Computed values

| Crystal | Symmetry | System | Method | Remark | Result | measured |
|---|---|---|---|---|---|---|
| ZnHg<sub>2</sub>PbTe<sub>4</sub> | P-4m2 | - | DFT-PBEsol | - | mean atomic volume 35.4 Å³/atom | - |
| CsIF<sub>2</sub> | P6<sub>3</sub>/mmc | - | DFT-r2SCAN | - | CBM effective mass 0.92 m₀ | - |
| Sc<sub>5</sub>YN<sub>6</sub> | P-3m1 | - | optB88-vdW | doubtful: it includes the strain energy of another functional's geometry | formation enthalpy -2.21 eV/atom | - |
| CuNi | I4<sub>1</sub>/amd | - | DFT-r2SCAN | - | computed band gap 0.00 eV | - |
| LuSi | Cmcm | - | SCAN | - | DOS within ~0.2 eV of E<sub>F</sub> 0.422 states/eV per atom; mean Fermi speed 5.327 10⁵ m/s | - |
| AlInCuLiTe<sub>4</sub> | I-4 | - | DFT-HSE06 | - | lattice parameter a 6.220 Å; lattice parameter c 12.46 Å; calculated density 4.981 g cm⁻³; average nearest-neighbor distance 2.665 Å; avg. distance from Te to its 4 NNs 2.696 Å | - |
| ZnRu<sub>2</sub>Y<sub>2</sub> | Immm | +2.4% shear, axes [010] and [100] | PET-MAD-S 1.6 (machine-learned potential) | - | softest optical mode frequency at q = 0 (negative if unstable) 86.26 cm⁻¹ | - |
| CoVCrSi | F-43m | - | DFT-HSE06 | doubtful: it includes the strain energy of another functional's geometry | formation enthalpy -0.18 eV/atom | - |
| CoAg<sub>2</sub>Sr<sub>2</sub>O<sub>2</sub>S<sub>2</sub> | I4/mmm | - | DFT-PBEsol | - | calculated density 6.158 g cm⁻³; average nearest-neighbor distance 2.412 Å; lattice parameter a 3.907 Å; lattice parameter c 19.29 Å; mean Ag-site bond distance (CN = 4) 2.668 Å | - |
| Zn<sub>2</sub>NiRh | P4/mmm | - | SOGGA | without LO-TO splitting | ω<sub>max</sub>(Γ) 288 cm⁻¹ | - |
| B<sub>3</sub>N<sub>2</sub>As | I-4m2 | uniaxial strain ε = +0.75% along [110] | WC | - | computed band gap 0.78 eV | - |
| PbMnF<sub>6</sub> | P-1 | with the lattice vectors of MnSnF<sub>6</sub> | HISS | - | net spin moment 0.00 μB/atom | - |
| Na2AcBiSe4 | P2/m | - | DFT-r2SCAN | - | mean atomic volume 28.8 Å³/atom | - |
| L12 Pd<sub>3</sub>Ti | - | - | HISS | - | DOS within ~0.4 eV of E<sub>F</sub> 0.492 states/eV per atom | - |
| V<sub>2</sub>TiC | Cmcm | - | DFT-r2SCAN | - | DOS within ~0.2 eV of E<sub>F</sub> 0.655 states/eV per atom | - |
| GaBa<sub>3</sub>N<sub>3</sub> | P6<sub>3</sub>/m | - | DFT-r2SCAN | without LO-TO splitting | ω<sub>max</sub>(Γ) 576 cm⁻¹ | - |
| NbTi<sub>5</sub>C<sub>3</sub>N<sub>3</sub> | P3m1 | - | SG4 | - | mean atomic volume 9.8 Å³/atom | - |
| ordered Sn<sub>0.4</sub>Ge<sub>0.6</sub>Se<sub>0.2</sub>Te<sub>0.8</sub> | R3m | (11-20) in-plane biaxial strain of -0.8% | rev-vdW-DF2 | - | mean atomic volume 29.4 Å³/atom | - |
| CuSiSO2 | Pmc21 | at 4 GPa | vdW-DF-C09 | - | computed band gap 0.00 eV | - |
| LaSeO3H | P21/m | - | DFT-HSE06 | - | softest optical mode frequency at q = 0 (negative if unstable) 38.56 cm⁻¹ | - |
| Ba<sub>2</sub>NF | R-3m | at 2 GPa | DFT-r2SCAN | without LO-TO splitting | ω<sub>max</sub>(Γ) 401 cm⁻¹ | - |
| CdRbSbCl<sub>6</sub> | P312 | - | DFT-PBEsol | - | incompressibility 14 GPa | - |
| hexagonal BN | - | - | HSE06+BSE | - | E<sub>b</sub>^exc of the direct-exciton ground state 0.850 eV; spectral position of the lowest-energy bright exciton 5.225 eV; refractive index at 589 nm including excitonic effects 2.183 | exciton binding energy 130 meV (hexagonal), refractive index 1.952 (3-coordinated, at 589 nm, mean over crystal directions) |
| NiCu<sub>2</sub>SiO<sub>4</sub> | P2/m | uniaxial strain ε = -0.8% along [001] | DFT-HSE06 | - | d<sub>max</sub> from Cu to its first coordination shell 1.852 Å; average transverse strain 0.279 % | - |